Computed values

formula, symmetry, system, theory, remark, result, experiment
Zr3Co8Ni, Cm, "neutral point defect Zr_{Co} (site 1 of 4), 36-atom cell", SOGGA, -, DOS within ~0.4 eV of EF 1.325 states/eV per atom; electron spin polarization in an energy window around EF -40.00 %; total spin magnetic moment of the cell 17.46 μ_B; maximum site-projected spin moment 1.057 μ_B, -
Sr2FeNbO6, P21/c, "neutral point defect Nb_{Fe}, 40-atom cell", r2SCAN, not the ground state, average outward displacement of the defect's nearest neighbors -0.034 angstrom; largest host-atom relaxation distance 0.112 angstrom, -
HfZr2Ag, -, "(110) slab, about 9 Å thick, with Sc for the outermost Zr", HISS, -, calculated bandgap energy 0.0 eV, -
Ga3Al3Sb2PAs3, Cm, "(010)-oriented surface, 18.4 Å film", PET-OMat-S (machine-learned potential), -, E_surf 0.5 J/m2, -
BaGd2O4, Fd-3m, "neutral Ba interstitial, 28-atom cell", HSE06, doubtful: a label or description may not fit the structure that was computed, calculated largest gap near EF 3.386 eV, -
ordered Mg0.4Zn0.6S0.2Se0.8, Imm2, "(100)-oriented surface, 8.0 Å film", GAM, -, ionisation energy 5.9 eV, -
AuIn, P63/mmc, -, vdW-DF-cx, -, calculated bandgap energy 0.0 eV, "AuIn (phase not stated): band gap = 0 eV (a metal, no gap)"
BaZnO2, Pna21, "(100)-oriented surface, 9.5 Å film", PBEsol, -, CBM depth below vacuum 1.1 eV, -
Ca4Ag2AuBi, R-3m, -, LDA, -, DOS within ~0.4 eV of EF 0.523 states/eV per atom, -
Sr2Pd3, C2/c, -, r2SCAN, -, DOS within ~0.4 eV of EF 0.282 states/eV per atom, -
SiC, Cm, "(010)-oriented surface, 5.9 Å film", WC, doubtful: it includes the strain energy of another functional's geometry, E_surf 1.2 J/m2, SiC (phase not stated): mean surface energy = 2.8 J/m² (ceramic)
ordered Fe3Si0.5Ge0.5, P4/mmm, -, PBEsol+DMFT, -, calculated bandgap energy 0.0 eV, -
BaOsF6, R-3m, -, HSE06, doubtful, electron band mass 5.79 m0, -
NiCu2Si, I-4m2, "(100)-oriented surface, 7.2 Å film", r2SCAN, -, E_surf 1.7 J/m2, -
TiV2, P63/mmc, "(10-10)-oriented surface, 4.3 Å film", r2SCAN, -, DOS within ~0.2 eV of EF 1.301 states/eV per atom, -
Ti2CoCu, Fm-3m, -, PET-OMat-S (machine-learned potential), -, softest optical mode frequency at q = 0 (negative if unstable) 89.52 cm⁻¹, -